When B on the As site (B_{As}) in B3 AlAs (charge -2, no free-carrier scattering, 1e20 defects/cm³) is calculated with r2SCAN + T-matrix and Boltzmann transport (remark: this method missed its lab check on dopants that give free carriers; the defect's scattering is probably a little low), the κ_L reduction at room temperature is 49 % and the added lattice thermal resistivity Δ(1/κ_L) at room temperature is 9.7 m K/kW.
When Cl on the N site (Cl_{N}) in c-BN (charge +1, 1 unpaired electron, no free-carrier scattering, 1e20 defects/cm³) is calculated with r2SCAN + T-matrix and Boltzmann transport (remark: this method missed its lab check on dopants that give free carriers; the defect's scattering is probably a little low; leaves out scattering by the defect's spin or reorientation), the κ_L reduction at room temperature is 51 % and the added lattice thermal resistivity Δ(1/κ_L) at room temperature is 1.3 m K/kW.
We ran HSE06 (partly with r2SCAN force constants) + T-matrix and Boltzmann transport on Sc on the Hf site (Sc_{Hf}) in monoclinic HfO2 (charge -1, no free-carrier scattering, 1e20 defects/cm³, averaged over directions) (remark: the same calculation in r2SCAN missed its lab check on dopants that give free carriers; the defect's scattering is probably a little low; the host's anharmonic force constants fit less well than usual) and found that its κ_L reduction at room temperature is 6.4 % and its added lattice thermal resistivity Δ(1/κ_L) at room temperature is 5.2 m K/kW.
We ran r2SCAN + T-matrix and Boltzmann transport on La on the C site (La_{C}) in 3C-SiC (F-43m) (charge +3, La relaxed off the site, no free-carrier scattering, 1e20 defects/cm³) (remark: this method missed its lab check on dopants that give free carriers; the defect's scattering is probably a little low; may not be converged in the phonon mesh) and found that its κ_L reduction at room temperature is 74 % and its added lattice thermal resistivity Δ(1/κ_L) at room temperature is 5.6 m K/kW.
We ran PBEsol (partly with r2SCAN force constants) + T-matrix and Boltzmann transport on a Fe interstitial (Fe_{i}) in C (Fd-3m) (neutral, 2 unpaired electrons, 1e20 defects/cm³) (remark: the same calculation in r2SCAN missed its lab check; leaves out scattering by the defect's spin or reorientation; from a small supercell, whose images affect the defect strongly) and found that its κ_L reduction at room temperature is 82 % and its added lattice thermal resistivity Δ(1/κ_L) at room temperature is 2.0 m K/kW.
We ran r2SCAN + T-matrix and Boltzmann transport on a Mg interstitial (Mg_{i}) in cubic BP (charge +2, no free-carrier scattering, 1e20 defects/cm³) (remark: this method missed its lab check on dopants that give free carriers) and found that its κ_L reduction at room temperature is 49 % and its added lattice thermal resistivity Δ(1/κ_L) at room temperature is 2.0 m K/kW.
We ran PBEsol (partly with r2SCAN force constants) + T-matrix and Boltzmann transport on Mg on the Ge site (Mg_{Ge}) in zinc blende Ge0.5Si0.5 (ordered model, neutral, 2 unpaired electrons, 1e20 defects/cm³) (remark: the same calculation in r2SCAN missed its lab check; leaves out scattering by the defect's spin or reorientation; the change in the bonds probably reaches beyond the atoms calculated; rough, as its electronic state depends on the k-points; the real, disordered material conducts heat much less well) and found that its κ_L reduction at room temperature is 64 % and its added lattice thermal resistivity Δ(1/κ_L) at room temperature is 17 m K/kW.
We ran HSE06 (partly with r2SCAN force constants) + T-matrix and Boltzmann transport on In on the Ga site (In_{Ga}) in monoclinic Ga2O3 (octahedral Ga site, neutral, 1e20 defects/cm³, averaged over directions) (remark: the same calculation in r2SCAN missed its lab check; probably a little high, from the phonon mesh) and found that its κ_L reduction at room temperature is 7.5 % and its added lattice thermal resistivity Δ(1/κ_L) at room temperature is 5.0 m K/kW.
When Re on the Al site (Re_{Al}) in α-Al2O3 (charge +1, 3 unpaired electrons, no free-carrier scattering, 1e20 defects/cm³, averaged over directions) is calculated with HSE06 (partly with r2SCAN force constants) + T-matrix and Boltzmann transport (remark: the same calculation in r2SCAN missed its lab check on dopants that give free carriers; the defect's scattering is probably a little low; leaves out scattering by the defect's spin or reorientation; may not be converged in the phonon mesh), the κ_L reduction at room temperature is 34 % and the added lattice thermal resistivity Δ(1/κ_L) at room temperature is 14 m K/kW.
We ran HSE06 (partly with r2SCAN force constants) + T-matrix and Boltzmann transport on K on the In site (K_{In}) in bixbyite In2O3 (Ia-3) (S6-symmetric In site, charge -2, no free-carrier scattering, 1e20 defects/cm³) (remark: the same calculation in r2SCAN missed its lab check on dopants that give free carriers; the defect's scattering is probably a little low) and found that its κ_L reduction at room temperature is 11 % and its added lattice thermal resistivity Δ(1/κ_L) at room temperature is 9.3 m K/kW.
We ran r2SCAN + T-matrix and Boltzmann transport on H on the As site (H_{As}) in zinc blende GaAs (charge -2, H relaxed off the site, like an interstitial beside a vacancy, no free-carrier scattering, 1e20 defects/cm³) (remark: this method missed its lab check on dopants that give free carriers; the defect's scattering is probably a little low; may not be converged in the phonon mesh; rough, as an atom is too loosely held to be harmonic) and found that its κ_L reduction at room temperature is 75 % and its added lattice thermal resistivity Δ(1/κ_L) at room temperature is 72 m K/kW.
When a H interstitial (H_{i}) in cubic BAs (neutral, 1 unpaired electron, 1e20 defects/cm³) is calculated with HSE06 (partly with r2SCAN force constants) + T-matrix and Boltzmann transport (remark: the same calculation in r2SCAN missed its lab check; leaves out scattering by the defect's spin or reorientation; from a small supercell, whose images affect the defect strongly; rough, as an atom is too loosely held to be harmonic), the κ_L reduction at room temperature is 88 % and the added lattice thermal resistivity Δ(1/κ_L) at room temperature is 4.4 m K/kW.
We ran r2SCAN + T-matrix and Boltzmann transport on Ag on Si's site in diamond cubic Si (Fd-3m) (charge +1, no free-carrier scattering, 1e20 defects/cm³) (remark: this method missed its lab check on dopants that give free carriers; may not be converged in the phonon mesh; rough, as its electronic state depends on the k-points; sensitive to a small gap between the defect's levels) and found that its κ_L reduction at room temperature is 75 % and its added lattice thermal resistivity Δ(1/κ_L) at room temperature is 19 m K/kW.
We ran r2SCAN + T-matrix and Boltzmann transport on Sn on Zn's site in ZnInGaO4 (R3m) (ordered model, charge +2, no free-carrier scattering, 1e20 defects/cm³, averaged over directions) (remark: this method missed its lab check on dopants that give free carriers; the defect's scattering is probably a little low; the real, disordered material conducts heat much less well; probably a little high, from the phonon mesh) and found that its κ_L reduction at room temperature is 13 % and its added lattice thermal resistivity Δ(1/κ_L) at room temperature is 5.9 m K/kW.
When B on the Mg site (B_{Mg}) in MgO (Fm-3m) (neutral, 1 unpaired electron, B relaxed off the site, 1e20 defects/cm³) is calculated with HSE06 (partly with r2SCAN force constants) + T-matrix and Boltzmann transport (remark: the same calculation in r2SCAN missed its lab check; leaves out scattering by the defect's spin or reorientation), the κ_L reduction at room temperature is 26 % and the added lattice thermal resistivity Δ(1/κ_L) at room temperature is 6.3 m K/kW.
We ran PBEsol (partly with r2SCAN force constants) + T-matrix and Boltzmann transport on As on the Al site (As_{Al}) in cubic AlP (neutral, 1e20 defects/cm³) (remark: the same calculation in r2SCAN missed its lab check; from a small supercell, whose images affect the defect strongly) and found that its κ_L reduction at room temperature is 59 % and its added lattice thermal resistivity Δ(1/κ_L) at room temperature is 18 m K/kW.
When N on the O site (N_{O}) in monoclinic ZrO2 (threefold O site, charge -1, no free-carrier scattering, 1e20 defects/cm³, averaged over directions) is calculated with HSE06 (partly with r2SCAN force constants) + T-matrix and Boltzmann transport (remark: the same calculation in r2SCAN missed its lab check on dopants that give free carriers; the defect's scattering is probably a little low; the host's anharmonic force constants fit less well than usual), the κ_L reduction at room temperature is 2.3 % and the added lattice thermal resistivity Δ(1/κ_L) at room temperature is 2.1 m K/kW.